rutile GeO2 (space group P42/mnm), La on Ge's site by HSE => r_min(La–O), charge state q = 0 2.16 Å, displacement of La from the lattice site in charge state 0 0.45 Å, r_min(La–O), charge state q = -1 2.16 Å, displacement of La from the lattice site in charge state -1 0.37 Å
cubic Dy₂O₃, La substitutional on Dy, Wyckoff 8a site, 6-fold coordinated by O, mean neighbour distance 2.28 Å by DD-RSH-CAM => r_min(La–O), charge state q = 0 2.37 Å, displacement of La from the lattice site in charge state 0 0.00 Å